Calculated properties

Crystal  Space group  System  Theory  Remark  Result
In1 Pd1 Sr1(10-10) surface  No. 189  19.6 Å film  GAM  doubtful: it includes the strain energy of another functional's geometry  E_surf 0.6 J m⁻²
ordered Ba0.5Ca0.5O  No. 187  -  rigid-ion Morse (force field)  -  V/N 17 Å³ per atom
BeZn4S5  R3m  (11-20) surface, 3.7 Å film  r2SCAN meta-GGA  -  IP 6.5 eV
Ga2 In1 Zr2  No. 127  -  PET-OMAD-S (machine-learned potential)  -  bulk modulus 103 GPa
Ti2VSi3  Amm2  (010) surface, 5.6 Å film  r2SCAN meta-GGA  -  work function φ 4.6 eV
Ag5 Au7  No. 12  Zn at the Ag position (next to 5 Ag and 7 Au), 1 in 15  DFT (PBEsol)  -  density of electronic states g(E) within roughly 0.4 eV on either side of the Fermi level 0.272 states/eV per atom
Pt5GaAs  P4/mmm  Ge substituting for As, 1 in 4  r2SCAN meta-GGA  -  density of electronic states g(E) within roughly 0.4 eV on either side of the Fermi level 0.258 states/eV per atom
ordered W0.5Mo0.5Ge2(110) surface  No. 123  7.0 Å film  DFT (PBEsol)  -  work function φ 4.4 eV
cubic BaFeO3  No. 221  Mn at the Fe position, 1 in 7  HSE06 hybrid DFT  doubtful: the cells may differ in a second way, such as a distortion that only some of them made, so their differences needn't come from the stated change  substitution energy -1.4 eV
Mn4AuC2As  P-6m2  -  MACE-MPA-0 (machine-learned potential)  -  isotropic shear modulus μ (Hill approximation) 42.88 GPa; isotropic Young's modulus in the Voigt–Reuss–Hill (VRH) scheme 111.2 GPa; C11 178.6 GPa; C12 75.09 GPa; C13 45.43 GPa; C33 142.8 GPa
Ag2 Hg1 S3 Si1 Te1(010) surface  No. 8  7.9 Å film  vdW-DF3-opt1  doubtful: it includes the strain energy of another functional's geometry  E_surf 0.4 J m⁻²
Ba2 S3 Sr1(10-10) surface  No. 164  15.2 Å film  SCAN  doubtful: it includes the strain energy of another functional's geometry  E_surf 1.0 J m⁻²
In1 Sc1 Y1 Zn1  No. 131  -  DFT-LDA  -  calculated energy gap 0.0 eV
Mo1 Pd7 Rh1  No. 42  -  r2SCAN meta-GGA  -  D_calc 11.80 g/cm³; average nearest-neighbor distance 2.664 Å; lattice parameter a 3.859 Å; cell parameter along the b axis 11.76 Å; unit-cell edge length c 11.72 Å; average distance between Pd and its 12 nearest neighbours 2.763 Å
B2 Ga1 Lu1 O6  No. 148  N at the O position, 16.7% N  r2SCAN+rVV10  -  total spin magnetic moment of the cell 1 μB; maximum spin magnetic moment on a single atom 0.506 μB
Mg3Au2In  Pmc21  (110) surface, 7.9 Å film  r2SCAN meta-GGA  -  calculated energy gap 0.0 eV